Computed values

| Crystal | Symmetry | System | Functional | Remark | E<sub>b</sub>(solute–vacancy), with E<sub>b</sub> > 0 for attraction [eV] |
|---|---|---|---|---|---|
| Mo3Al | Pm-3n | Pd migration by the vacancy mechanism, on Mo's site, paired with a vacancy of Mo | optB86b-vdW on r²SCAN geometries | not checked against measurements | 0.99 |